Crystal  Space group  Case  Method  Remark  Ionization potential (IP) [eV]  observed
ordered CdI1.5Br0.5(010) surface  Cmc21  -  r²SCAN  -  6.87  -
Ca3CdO4  I4/mmm  (100) surface  r²SCAN  -  4.22  -
LiCa2IBr2ClF  P-1  (001) surface  r²SCAN+rVV10  -  7.57  -
Al4BaCMgSe6(110) surface  F-43m  -  r²SCAN  -  6.17  -
TlTaO4  P2/c  (010) surface  r²SCAN  -  7.08  -
aluminum chromium sulfide AlCrS3  Cmc21  (010) surface  r²SCAN+rVV10  -  6.63  -
rubidium copper zirconium sulfide RbCuZrS3  Cmcm  (010) surface  r²SCAN  -  1.80  -
copper magnesium oxide CuMg4O5  Pnnm  (150) surface  r²SCAN+U  -  4.79  -
Ac3AsCsSbTe2(001) surface  P2/m  -  r²SCAN+rVV10  -  1.76  -
RbNaGe2O5  P21  (001) surface  r²SCAN  -  4.45  -
CrO5P(101) surface  Pnma  -  r²SCAN  -  7.21  -
As2CuO4(110) surface  P42/mbc  -  r²SCAN+U+rVV10  -  6.39  -
O8SeSiSm2(1-10) surface  P-1  -  r²SCAN+rVV10  4f levels left out  6.89  -
pre-perovskite O3PbTi(110) surface  I4/m  -  r²SCAN  -  5.31  O3PbTi (P4mm): ionisation energy = 6.9 eV (valence band maximum relative to vacuum)
Ca3Ga3Ge2O14Sb(10-10) surface  P321  -  r²SCAN  -  6.87  -
Pb6Y2HfSn2Te13  P-1  (1-10) surface  r²SCAN+rVV10  -  4.56  -
magnesium hafnium niobium oxide MgHfNb6O11  P21/m  (100) surface  r²SCAN  -  4.89  -
aluminum tin sulfide Al2SnS4  I422  (110) surface  r²SCAN  -  5.97  -
brucite H2MgO2(0001) surface  -  -  r²SCAN  -  4.75  -
calcium indium oxide Ca7In2O10  P-1  (103) surface  r²SCAN  -  4.46  -
yttrium aluminum nitride YAl4N5  P63mc  (11-20) surface  r²SCAN  -  4.18  -
N2O7Ti(100) surface  C2/c  -  r²SCAN+U+rVV10  -  8.64  -
thallium gallium telluride TlGaTe2  I4/mcm  (110) surface  r²SCAN+rVV10  -  4.50  -
BiO6RhTe(0001) surface  P-31c  -  r²SCAN  -  4.56  -